Formula, Space group, Theory, Result
tetragonal WRuZn, No. 129, r²SCAN, optical absorption per unit volume of a small spherical particle in water between 400 and 700 nm 7.0 μm²/μm³; optical absorption per unit volume of a small spherical particle in water between 700 and 1350 nm 2.4 μm²/μm³
Sn2SbAs, R3m, r²SCAN+rVV10, 5s orbital population per Sn atom (occupied states) 1.6; EF-referenced center of mass of the occupied Sn 5s partial DOS -6.73 eV; 5p orbital population per Sn atom (occupied states) 2.2; 5s orbital population per Sb atom (occupied states) 1.7; EF-referenced center of mass of the occupied Sb 5s partial DOS -9.02 eV; 5p orbital population per Sb atom (occupied states) 3.3
monoclinic V6Ga7, No. 8, r²SCAN, electronic density of states at the Fermi level N(EF) 0.49 per eV per atom
monoclinic Sr5Ca2Bi5, No. 12, r²SCAN+rVV10, ΔEf -1.02 eV atom⁻¹